Relaxed structures from a DFT study of these cases:
- an N vacancy with added F near the interface of SiO2 on the polar faces of Al0.25Ga0.75N
- an N vacancy near the interface of SiO2 on the polar faces of Al0.25Ga0.75N

They can include metastable forms and reference structures, such as a clean host or a free molecule. Learned potentials proposed many of the starting structures, and made any amorphous part.

A periodic cell (Al20FGa59H6N74O73Si33, charge +1, net moment 1 μB), relaxed in r2SCAN:
266
Lattice="11.4786 0 0 -0.4415 11.4701 0 0.8757 -0.6175 24.9292" pbc="T T T"
N 2.278 8.832 0.431
N 8.472 7.173 0.488
N 4.598 11.052 0.572
N 9.378 4.151 0.668
N 6.221 4.889 0.73
N 3.274 5.712 0.698
N 0.136 6.44 0.679
N 5.402 7.924 0.667
N 1.01 3.389 0.826
N 10.73 9.554 0.824
N 7.757 10.315 0.827
N 1.851 0.408 0.856
N 10.349 1.13 0.914
N 7.199 1.896 0.853
N 4.108 2.693 0.945
Ga 8.007 5.4 1.233
Ga 1.897 7.023 1.235
Ga 10.27 7.704 1.208
Ga 4.072 9.289 1.189
Ga 6.767 0.077 1.324
Ga 3.718 0.842 1.279
Ga 11.13 4.694 1.308
Ga 7.195 8.507 1.284
Al 1.026 10.058 1.252
Al 0.568 1.654 1.435
Ga 8.987 2.387 1.379
Ga 2.759 3.973 1.4
Al 4.996 6.166 1.353
Al 9.462 10.849 1.404
Ga 5.887 3.166 1.477
N 8.005 5.443 3.226
N 1.947 7.005 3.233
N 10.248 7.714 3.192
N 7.131 8.478 3.237
N 4.08 9.219 3.208
N 1.074 9.977 3.177
N 6.745 0.084 3.288
N 3.699 0.849 3.271
N 0.599 1.644 3.302
N 8.943 2.403 3.329
N 2.78 3.995 3.339
N 11.144 4.685 3.261
N 4.979 6.211 3.26
N 9.418 10.79 3.284
N 5.881 3.203 3.394
Ga 1.917 0.322 3.838
Ga 0.138 6.475 3.84
Al 5.398 7.977 3.835
Al 2.351 8.75 3.846
Ga 10.754 9.495 3.826
Ga 10.294 1.122 3.891
Ga 7.18 1.875 3.938
Ga 4.092 2.655 3.91
Ga 1.006 3.436 3.92
Ga 9.366 4.208 3.893
Al 6.291 4.97 3.899
Al 3.235 5.742 3.884
Ga 8.487 7.215 3.86
Ga 7.636 10.265 3.875
Ga 4.544 11.014 3.885
N 1.899 0.334 5.796
N 10.282 1.113 5.832
N 9.413 4.215 5.846
N 6.291 4.962 5.803
N 3.203 5.746 5.797
N 0.157 6.445 5.824
N 8.488 7.237 5.819
N 5.386 8.01 5.755
N 2.368 8.726 5.782
N 10.742 9.506 5.782
N 7.592 10.299 5.842
N 7.156 1.842 5.886
N 4.082 2.652 5.861
N 0.97 3.445 5.859
N 4.565 11 5.89
Al 6.754 0.087 6.422
Ga 3.65 0.858 6.413
Ga 0.577 1.626 6.428
Ga 8.951 2.404 6.417
Ga 2.752 3.953 6.449
Al 11.152 4.694 6.422
Al 1.893 6.969 6.392
Ga 10.269 7.73 6.41
Al 4.102 9.222 6.389
Ga 1.022 10.021 6.412
Ga 9.399 10.779 6.394
Ga 5.856 3.183 6.476
Ga 8.047 5.456 6.487
Ga 4.978 6.233 6.481
Ga 7.147 8.496 6.459
N 8.94 2.391 8.343
N 11.15 4.665 8.312
N 1.901 6.948 8.304
N 4.139 9.204 8.333
N 9.392 10.771 8.335
N 6.738 0.103 8.354
N 3.636 0.878 8.406
N 0.609 1.582 8.374
N 5.816 3.215 8.45
N 2.789 3.898 8.4
N 7.996 5.433 8.445
N 10.233 7.753 8.36
N 7.098 8.474 8.436
N 1.028 10.081 8.391
N 5.024 6.235 8.489
Ga 4.518 11.029 8.704
Ga 10.269 1.103 8.92
Ga 0.082 6.46 8.907
Ga 2.335 8.741 8.884
Al 1.909 0.372 8.994
Ga 7.177 1.919 8.977
Al 4.08 2.65 8.996
Ga 0.994 3.391 9.01
Ga 9.385 4.172 8.992
Ga 3.24 5.673 9.027
Ga 10.71 9.52 8.989
Ga 7.632 10.263 8.961
Al 6.289 4.945 9.126
Ga 8.48 7.223 9.072
Al 5.399 7.987 9.13
N 10.229 1.123 10.826
N 4.05 2.681 10.842
N 11.585 6.495 10.828
N 2.309 8.693 10.84
N 1.878 0.38 10.902
N 7.232 1.937 10.932
N 9.405 4.123 10.912
N 7.667 10.279 10.885
N 0.95 3.311 10.961
N 3.164 5.73 11.033
N 8.497 7.233 11.013
N 10.733 9.545 10.986
F 4.48 10.744 10.976
N 6.299 4.932 11.095
N 5.322 8.051 11.112
Al 1.815 6.949 11.197
Ga 1.052 10.056 11.33
Al 0.472 1.538 11.497
Al 9.012 2.405 11.525
Ga 11.169 4.687 11.506
Ga 9.423 10.832 11.51
Ga 7.027 0.208 11.575
Ga 5.794 3.104 11.6
Ga 2.693 3.913 11.66
Ga 8.146 5.416 11.685
Ga 10.278 7.725 11.718
Ga 7.189 8.514 11.666
Al 3.899 9.152 11.744
Ga 4.958 6.196 11.812
Ga 3.493 1.19 11.949
O 11.632 0.932 13.103
O 5.339 2.137 13.127
O 6.757 -0.3 13.233
O 9.228 2.12 13.221
H 2.744 3.719 13.18
O 11.439 5.195 13.225
H 10.502 7.882 13.223
O 2.96 9.425 13.212
O 8.762 5.309 13.381
O 7.555 8.834 13.431
O 4.988 6.17 13.634
O 8.996 11.047 13.653
Si 10.244 1.085 13.928
Si 7.462 10.321 14.016
Si 10.155 5.269 14.198
Si 5.382 2.37 14.738
Si 3.136 9.258 14.85
O 6.487 3.557 14.912
Si 4.275 6.328 15.081
O 3.483 7.727 15.119
O 4.361 10.249 15.107
O 3.861 2.693 15.192
O 10.273 3.991 15.177
O 3.111 5.193 15.234
O 10.195 6.56 15.208
O 10.65 1.454 15.441
O 6.975 10.456 15.544
O 5.871 1.119 15.626
O 1.269 3.181 15.649
Si 2.792 3.723 15.841
O 1.858 9.578 15.801
Si 11.171 2.929 15.973
O 7.925 5.555 16.017
Si 5.485 11.014 15.958
Si 7.289 4.056 16.225
O 5.274 6.379 16.385
Si 9.083 6.677 16.366
O 8.704 8.262 16.565
O 10.92 9.732 16.713
O 8.32 2.945 16.784
Si 0.984 9.446 17.176
O 3.069 3.8 17.409
O 6.16 4.169 17.389
Si 9.485 9.411 17.423
O 5.126 10.678 17.476
O 10.794 3.032 17.554
O 8.563 10.72 17.729
Si 5.753 5.682 17.795
O 9.634 6.229 17.822
O 1.087 7.992 17.936
Si 9.26 2.934 18.12
O 1.494 10.587 18.234
O 7.069 6.261 18.597
Si 3.201 4.642 18.765
O 4.497 5.624 18.795
O 1.914 5.605 18.923
O 9.908 8.908 18.909
Si 5.487 -0.357 19.027
O 9.1 1.573 18.954
Si 8.595 5.773 18.987
Si 8.548 0.067 19.083
O 8.786 4.16 19.084
O 4.526 0.947 19.169
Si 1.458 7.115 19.276
O 6.98 0.114 19.373
Si 1.737 -0.335 19.761
O 4.55 9.788 19.844
O 3.396 3.479 19.853
O 2.116 1.222 19.97
O 2.696 7.871 19.987
Si 3.593 1.902 20.112
Si 10.028 9.835 20.243
O 11.247 10.881 20.188
O 11.698 6.89 20.324
O 9.038 6.474 20.366
O 8.724 10.763 20.37
Si 3.339 9.158 20.724
O 2.215 10.318 20.81
Si 10.315 7.126 21.118
O 10.179 8.718 21.381
O 4.32 1.932 21.551
O 5.771 -0.239 22.081
O 3.663 8.692 22.257
Si 5.236 1.17 22.612
O 10.192 6.468 22.635
O 6.163 8.631 23.137
O 5.345 4.182 23.213
O 1.562 7.304 23.212
O 11.494 4.23 23.274
O 2.743 4.701 23.32
O 6.439 1.934 23.395
O 10.16 1.901 23.372
O 8.778 4.113 23.36
O 7.409 6.25 23.38
O 1.534 0.879 23.482
O 4.68 6.604 23.515
O 8.735 8.323 23.545
Si 2.691 8.382 23.533
Ga 6.002 10.365 23.503
O 8.185 -0.564 23.559
Ga 1.172 5.566 23.645
O 10.324 10.348 23.62
O 4.12 0.638 23.748
Ga 7.015 3.722 23.707
Si 8.968 6.739 23.672
O 1.974 9.856 23.667
Si 10.196 3.449 23.775
Si 4.194 5.072 23.819
Si 6.151 7.227 23.812
Ga 11.265 0.593 23.856
Si 2.696 -0.061 24.021
Si 8.847 9.851 23.98
H 1.914 2.761 24.729
H 11.551 9.028 24.731
H 8.032 1.252 24.756
H 5.085 2.125 24.862

A periodic cell (Al20FGa59H6N74O73Si33, charge +2), relaxed in r2SCAN:
266
Lattice="11.4786 0 0 -0.4415 11.4701 0 0.8757 -0.6175 24.9292" pbc="T T T"
N 2.273 8.84 0.433
N 8.465 7.184 0.49
N 4.589 11.066 0.57
N 9.371 4.163 0.673
N 6.213 4.901 0.733
N 3.267 5.723 0.702
N 0.129 6.451 0.681
N 5.396 7.934 0.669
N 1.004 3.402 0.829
N 10.724 9.563 0.821
N 7.748 10.323 0.826
N 1.847 0.422 0.858
N 10.343 1.142 0.917
N 7.19 1.908 0.855
N 4.1 2.706 0.95
Ga 7.999 5.412 1.228
Ga 1.89 7.033 1.229
Ga 10.262 7.714 1.201
Ga 4.065 9.3 1.178
Al 1.02 10.07 1.24
Ga 6.759 0.087 1.313
Ga 3.712 0.854 1.274
Ga 11.123 4.705 1.305
Ga 7.187 8.516 1.278
Al 0.561 1.667 1.43
Ga 8.979 2.397 1.372
Ga 2.752 3.987 1.399
Al 4.989 6.178 1.35
Al 9.455 10.86 1.392
Ga 5.879 3.178 1.473
N 7.997 5.454 3.228
N 1.94 7.014 3.238
N 10.24 7.725 3.191
N 7.124 8.488 3.235
N 4.073 9.232 3.209
N 1.065 9.989 3.173
N 6.737 0.096 3.288
N 3.691 0.863 3.279
N 0.592 1.659 3.305
N 8.934 2.415 3.329
N 2.772 4.007 3.346
N 11.138 4.695 3.266
N 4.97 6.222 3.265
N 9.411 10.801 3.278
N 5.871 3.214 3.398
Ga 1.907 0.332 3.826
Ga 0.13 6.487 3.83
Al 5.392 7.99 3.825
Al 2.342 8.762 3.835
Ga 10.745 9.505 3.814
Ga 10.284 1.132 3.876
Ga 7.172 1.887 3.928
Ga 4.084 2.67 3.906
Ga 1 3.449 3.918
Ga 9.357 4.22 3.884
Al 6.284 4.981 3.893
Al 3.227 5.753 3.882
Ga 8.479 7.227 3.852
Ga 7.629 10.275 3.859
Ga 4.537 11.024 3.873
N 1.887 0.343 5.795
N 10.271 1.123 5.825
N 9.406 4.228 5.845
N 6.284 4.972 5.807
N 3.195 5.754 5.813
N 0.147 6.457 5.824
N 8.478 7.249 5.818
N 5.38 8.023 5.752
N 2.358 8.738 5.778
N 10.732 9.515 5.777
N 7.584 10.31 5.832
N 7.147 1.858 5.884
N 4.072 2.67 5.873
N 0.967 3.458 5.873
N 4.556 11.012 5.901
Al 6.754 0.1 6.403
Ga 3.636 0.872 6.389
Ga 0.562 1.633 6.407
Ga 8.944 2.418 6.401
Al 11.142 4.711 6.412
Al 1.88 6.986 6.377
Ga 10.259 7.74 6.4
Ga 7.141 8.511 6.45
Al 4.091 9.229 6.374
Ga 1.009 10.027 6.398
Ga 9.388 10.788 6.377
Ga 5.851 3.196 6.471
Ga 2.747 3.964 6.453
Ga 8.042 5.469 6.478
Ga 4.979 6.249 6.466
N 6.734 0.117 8.342
N 8.934 2.407 8.332
N 11.14 4.681 8.314
N 1.887 6.968 8.298
N 4.127 9.213 8.331
N 9.377 10.78 8.323
N 3.624 0.89 8.402
N 0.593 1.59 8.366
N 7.987 5.445 8.444
N 10.224 7.758 8.356
N 7.091 8.489 8.433
N 1.012 10.086 8.385
N 5.806 3.224 8.464
N 2.784 3.909 8.464
N 5.023 6.254 8.49
Ga 4.514 11.041 8.628
Ga 10.248 1.106 8.902
Ga 0.073 6.477 8.911
Ga 2.325 8.758 8.884
Al 1.892 0.372 8.963
Ga 7.18 1.926 8.965
Al 4.094 2.633 8.987
Ga 0.947 3.389 8.964
Ga 9.37 4.184 8.985
Ga 3.238 5.734 8.974
Ga 10.688 9.527 8.972
Ga 7.621 10.277 8.957
Al 6.286 4.96 9.123
Ga 8.469 7.236 9.066
Al 5.396 8.012 9.126
N 10.224 1.129 10.808
N 11.579 6.501 10.833
N 2.296 8.698 10.84
N 1.874 0.378 10.867
N 7.243 1.952 10.912
N 4.038 2.624 10.9
N 9.41 4.132 10.907
N 7.648 10.303 10.883
N 0.941 3.305 10.995
N 8.483 7.247 11.011
N 10.706 9.553 10.972
N 6.294 4.946 11.095
N 3.164 5.751 11.06
N 5.31 8.079 11.104
F 4.327 10.821 11.116
Ga 2.7 3.928 11.239
Al 1.792 6.971 11.251
Ga 1.019 10.049 11.296
Al 0.454 1.506 11.486
Al 9.019 2.414 11.518
Ga 11.147 4.714 11.53
Ga 9.404 10.842 11.515
Ga 7.035 0.245 11.605
Ga 5.84 3.122 11.626
Ga 8.154 5.433 11.691
Ga 10.257 7.741 11.723
Ga 7.18 8.539 11.666
Ga 4.992 6.232 11.828
Al 3.879 9.147 11.777
Ga 3.424 1.071 11.874
O 11.626 0.882 13.081
O 5.502 2.158 13.122
O 6.732 -0.328 13.229
O 9.25 2.119 13.208
O 11.493 5.198 13.238
H 10.513 7.89 13.224
H 3.362 0.612 13.315
O 2.949 9.263 13.253
O 8.822 5.326 13.365
O 7.559 8.828 13.431
O 5.014 6.235 13.637
O 8.975 11.049 13.65
Si 10.248 1.071 13.926
Si 7.442 10.311 14.027
Si 10.198 5.275 14.214
Si 5.421 2.396 14.72
Si 3.143 9.226 14.895
O 3.863 2.742 15.045
O 6.498 3.592 14.959
O 3.102 5.203 15.106
Si 4.306 6.322 15.099
O 4.311 10.305 15.076
O 10.307 3.98 15.167
O 10.231 6.559 15.224
O 3.574 7.74 15.268
O 10.684 1.446 15.425
O 6.937 10.456 15.544
O 5.849 1.143 15.635
O 1.298 3.181 15.626
Si 2.818 3.747 15.777
O 1.844 9.547 15.808
Si 11.203 2.919 15.97
O 7.971 5.533 16.035
Si 5.447 11.031 15.953
Si 7.33 4.04 16.268
O 5.301 6.258 16.392
Si 9.112 6.668 16.384
O 8.706 8.247 16.561
O 10.912 9.721 16.713
O 8.373 2.916 16.775
Si 0.972 9.434 17.187
O 3.165 3.861 17.326
Si 9.481 9.398 17.426
O 10.836 3.007 17.55
O 6.238 4.123 17.468
O 5.087 10.67 17.463
O 8.558 10.706 17.72
Si 5.792 5.635 17.836
O 9.671 6.232 17.837
O 1.077 7.985 17.951
Si 9.3 2.908 18.123
O 1.484 10.584 18.231
O 7.105 6.249 18.613
Si 3.222 4.641 18.732
O 4.531 5.602 18.829
O 1.93 5.598 18.876
O 9.899 8.89 18.91
Si 5.477 -0.367 19.02
O 9.126 1.55 18.957
Si 8.633 5.757 18.998
Si 8.546 0.052 19.078
O 8.834 4.144 19.075
O 4.515 0.933 19.167
O 6.974 0.112 19.342
Si 1.47 7.097 19.274
Si 1.722 -0.352 19.763
O 3.361 3.449 19.789
O 4.549 9.781 19.845
O 2.107 1.199 19.989
O 2.718 7.842 19.982
Si 3.58 1.887 20.104
Si 10.019 9.819 20.243
O 11.229 10.874 20.181
O 11.725 6.863 20.339
O 9.068 6.447 20.383
O 8.704 10.736 20.367
Si 3.338 9.142 20.717
O 2.195 10.283 20.801
Si 10.34 7.113 21.129
O 10.197 8.705 21.38
O 4.316 1.956 21.539
O 5.76 -0.22 22.073
O 3.66 8.693 22.256
Si 5.228 1.192 22.604
O 10.207 6.472 22.655
O 6.157 8.644 23.143
O 5.337 4.191 23.216
O 1.552 7.316 23.219
O 11.496 4.226 23.282
O 2.735 4.713 23.324
O 6.432 1.947 23.395
O 10.141 1.908 23.385
O 8.774 4.131 23.368
O 7.405 6.26 23.381
O 1.525 0.891 23.486
O 4.675 6.614 23.519
O 8.732 8.331 23.541
Si 2.686 8.39 23.529
Ga 5.993 10.381 23.488
O 8.177 -0.553 23.562
Ga 1.162 5.576 23.641
O 10.317 10.356 23.627
O 4.112 0.659 23.744
Ga 7.01 3.735 23.701
Si 8.966 6.746 23.671
O 1.976 9.867 23.674
Si 10.19 3.458 23.778
Si 4.187 5.083 23.818
Si 6.147 7.237 23.81
Ga 11.257 0.603 23.85
Si 2.692 -0.047 24.018
Si 8.838 9.859 23.977
H 1.908 2.776 24.732
H 11.544 9.035 24.728
H 8.023 1.267 24.757
H 5.076 2.137 24.865

A periodic cell (Al20FGa59H6N74O73Si33), relaxed in r2SCAN:
266
Lattice="11.4786 0 0 -0.4415 11.4701 0 0.8757 -0.6175 24.9292" pbc="T T T"
N 2.294 8.891 0.422
N 8.489 7.236 0.51
N 4.622 11.111 0.567
N 9.395 4.212 0.667
N 6.236 4.951 0.722
N 3.289 5.773 0.706
N 0.15 6.499 0.688
N 5.424 7.984 0.671
N 1.879 0.467 0.841
N 7.218 1.96 0.841
N 1.029 3.451 0.825
N 10.757 9.619 0.825
N 7.787 10.373 0.823
N 10.372 1.183 0.909
N 4.128 2.755 0.926
Ga 8.023 5.458 1.245
Ga 1.912 7.086 1.245
Ga 10.291 7.769 1.224
Ga 4.09 9.349 1.193
Ga 6.793 0.14 1.321
Ga 3.744 0.905 1.282
Ga 11.147 4.754 1.319
Ga 7.211 8.571 1.305
Al 1.053 10.12 1.264
Al 0.593 1.714 1.431
Ga 9.008 2.446 1.377
Ga 2.78 4.033 1.407
Al 5.014 6.23 1.361
Al 9.486 10.908 1.417
Ga 5.904 3.23 1.475
N 8.025 5.516 3.231
N 1.968 7.084 3.237
N 10.269 7.787 3.201
N 7.147 8.55 3.25
N 4.101 9.292 3.199
N 1.098 10.049 3.182
N 6.77 0.159 3.273
N 3.721 0.926 3.26
N 0.625 1.717 3.296
N 8.968 2.478 3.321
N 2.801 4.071 3.339
N 11.165 4.76 3.264
N 4.999 6.289 3.263
N 9.44 10.859 3.289
N 5.901 3.28 3.388
Ga 10.778 9.566 3.842
Ga 1.944 0.397 3.85
Ga 10.318 1.196 3.89
Ga 7.202 1.949 3.934
Ga 4.114 2.731 3.921
Ga 1.027 3.512 3.926
Ga 9.388 4.283 3.904
Al 6.308 5.05 3.908
Al 3.255 5.821 3.894
Ga 0.163 6.55 3.857
Ga 8.507 7.289 3.877
Al 5.411 8.057 3.86
Al 2.38 8.829 3.866
Ga 7.652 10.341 3.888
Ga 4.567 11.088 3.885
N 1.926 0.414 5.799
N 10.306 1.195 5.821
N 6.308 5.061 5.805
N 3.224 5.84 5.799
N 0.188 6.531 5.831
N 8.51 7.32 5.831
N 5.393 8.108 5.779
N 2.405 8.82 5.799
N 10.764 9.581 5.791
N 7.606 10.381 5.841
N 7.182 1.929 5.869
N 4.103 2.742 5.861
N 0.99 3.535 5.859
N 9.44 4.303 5.852
N 4.59 11.09 5.851
Al 6.755 0.175 6.433
Ga 3.698 0.928 6.429
Ga 0.602 1.712 6.42
Ga 8.975 2.487 6.416
Al 11.181 4.787 6.446
Al 1.924 7.066 6.418
Ga 10.295 7.803 6.433
Ga 1.048 10.098 6.425
Ga 9.415 10.862 6.389
Ga 5.886 3.274 6.467
Ga 2.774 4.051 6.455
Ga 8.065 5.538 6.501
Ga 4.99 6.328 6.515
Ga 7.159 8.578 6.477
Al 4.133 9.352 6.458
N 6.768 0.215 8.316
N 8.979 2.488 8.332
N 11.187 4.773 8.336
N 1.931 7.061 8.319
N 9.408 10.858 8.319
N 3.656 0.999 8.373
N 0.624 1.678 8.356
N 5.855 3.323 8.425
N 2.803 4.028 8.4
N 10.261 7.817 8.379
N 7.109 8.55 8.448
N 4.172 9.365 8.395
N 1.04 10.159 8.401
N 8.014 5.515 8.455
N 5.031 6.338 8.522
Al 1.931 0.465 8.923
Ga 10.292 1.189 8.912
Al 4.108 2.78 8.924
Ga 2.385 8.84 8.941
Ga 7.632 10.363 8.93
Ga 7.215 2.013 8.971
Ga 1.024 3.479 9.017
Ga 9.418 4.26 9.002
Ga 0.144 6.563 8.98
Ga 10.707 9.597 8.972
Al 6.301 5.042 9.142
Ga 3.238 5.796 9.101
Ga 8.497 7.302 9.082
Ga 4.592 11.203 9.062
Al 5.388 8.105 9.17
N 1.98 0.454 10.848
N 10.292 1.188 10.812
N 4.091 2.752 10.774
N 7.63 10.359 10.844
N 7.289 2.022 10.917
N 9.443 4.187 10.915
N 0.161 6.58 10.908
N 2.289 8.783 10.888
N 0.99 3.369 10.964
N 8.506 7.29 11.022
N 10.7 9.626 10.964
N 6.306 5.003 11.121
N 3.166 5.808 11.103
Ga 3.891 0.886 11.185
N 5.288 8.141 11.166
Ga 1.013 10.147 11.219
Ga 6.793 0.244 11.418
Al 0.553 1.591 11.493
Al 9.046 2.449 11.519
Ga 11.208 4.747 11.514
Al 1.843 7.058 11.47
Ga 9.367 10.915 11.468
Ga 5.828 3.145 11.581
Ga 7.177 8.592 11.624
Ga 2.748 3.906 11.671
Ga 8.167 5.465 11.69
Ga 10.28 7.805 11.734
Ga 4.962 6.243 11.881
Al 3.794 9.034 11.995
F 3.692 10.74 12.387
O 5.301 2.091 13.031
O 11.69 0.903 13.069
O 6.815 -0.193 13.152
O 9.326 2.16 13.208
H 2.81 3.758 13.183
H 10.495 7.954 13.246
O 11.433 5.167 13.264
O 8.743 5.259 13.397
O 2.841 8.401 13.366
O 7.569 8.88 13.377
O 9.004 11.067 13.635
O 4.999 6.236 13.725
Si 10.293 1.066 13.885
Si 7.44 10.37 13.943
Si 10.135 5.195 14.214
Si 5.294 2.219 14.644
O 4.223 9.975 14.886
O 6.422 3.356 14.979
Si 3.079 8.825 14.953
O 3.78 2.565 15.097
O 10.264 3.92 15.205
O 3.136 5.082 15.205
Si 4.352 6.172 15.208
O 10.148 6.465 15.249
O 10.688 1.375 15.415
O 5.647 0.901 15.491
O 6.843 10.357 15.452
O 1.25 3.131 15.657
O 3.638 7.539 15.692
Si 2.787 3.619 15.797
O 1.774 9.303 15.789
Si 5.299 10.8 15.79
Si 11.166 2.845 15.974
O 7.93 5.306 16.073
Si 7.272 3.814 16.274
O 5.398 6 16.45
Si 9.029 6.483 16.402
O 8.568 8.046 16.596
O 10.83 9.491 16.661
O 8.348 2.712 16.766
Si 0.89 9.26 17.157
O 4.889 10.485 17.316
O 3.133 3.674 17.356
Si 9.394 9.209 17.381
O 6.239 3.873 17.535
O 10.805 2.875 17.564
O 8.507 10.546 17.641
Si 5.798 5.387 17.906
O 9.628 6.064 17.851
O 1.028 7.861 17.997
Si 9.271 2.733 18.114
O 1.365 10.47 18.156
Si 3.163 4.48 18.738
O 7.087 6.018 18.705
O 9.083 1.366 18.933
O 4.511 5.382 18.871
O 1.889 5.464 18.852
O 9.819 8.736 18.875
Si 4.912 10.987 18.856
Si 8.454 -0.115 18.981
O 4.432 0.845 19.033
Si 8.635 5.566 19.035
O 6.87 -0.038 19.141
O 8.826 3.953 19.098
Si 1.467 6.961 19.286
Si 1.169 10.955 19.706
O 3.199 3.298 19.813
O 4.428 9.735 19.784
O 2.082 0.996 20.016
O 2.767 7.647 19.964
Si 3.529 1.745 20.055
O 11.093 10.794 20.089
Si 9.917 9.697 20.183
O 8.559 10.555 20.29
O 9.107 6.264 20.408
O 11.746 6.761 20.386
Si 3.274 9.013 20.67
O 2.005 10.012 20.713
Si 10.34 7.017 21.136
O 10.152 8.612 21.333
O 4.364 1.858 21.431
O 5.794 -0.249 22.074
O 3.648 8.655 22.217
Si 5.269 1.179 22.559
O 10.216 6.466 22.691
O 6.178 8.671 23.134
O 5.335 4.19 23.235
O 1.535 7.371 23.239
O 6.471 1.968 23.318
O 11.522 4.258 23.277
O 2.752 4.776 23.323
O 10.182 1.941 23.38
O 8.788 4.133 23.353
O 7.437 6.296 23.394
O 1.557 0.934 23.476
O 4.72 6.634 23.516
Si 2.692 8.43 23.525
O 8.764 8.373 23.542
Ga 6.032 10.403 23.514
O 8.214 -0.519 23.553
O 2.031 9.927 23.625
O 10.351 10.392 23.586
O 4.142 0.716 23.713
Ga 7.025 3.752 23.698
Ga 1.172 5.621 23.658
Si 8.988 6.793 23.703
Si 10.213 3.492 23.778
Si 4.208 5.119 23.832
Si 6.178 7.274 23.821
Ga 11.292 0.634 23.854
Si 2.73 0.003 24.01
Si 8.879 9.901 23.978
H 8.058 1.315 24.744
H 1.93 2.83 24.729
H 11.576 9.087 24.732
H 5.083 2.185 24.841
